DFT results

Within HSE06 hybrid DFT, the Br5 In1 Tl4(110) surface in I4/m (14.6 Å slab) is found to have an ionization energy of 5.44 eV.
A (100) slab of Bi$_{2}$O$_{2}$Se (bismuth oxyselenide) in C2/c (4.1 Å slab) was studied in r2SCAN+D4, where its ionization energy equals 4.72 eV. Measurements on Bi2O2Se (I4/mmm) find an ionisation energy of 5.1 eV (n-type, valence band level).